Simulation summary

ωB97X-D3(BJ) run on transition state of the gas-phase reaction Hf(CH3)2Cp2 + Si(OH)3(Si(OH)3) → Hf(Si(OH)3)(CH3)2Cp + Si(OH)3(cyclo[CHCHCHCHCH]), singlet path; second reactant: a molecular model of an oxygen vacancy, which is an Si-Si bond; surface modeled: silica (remark: another of the model's groups binds in the highest saddle, which may lie too low) finished: C-H Mayer bond order (additional bond between the two reactants) = 0.13, total Hirshfeld charge on the first reactant's atoms = 0.02 e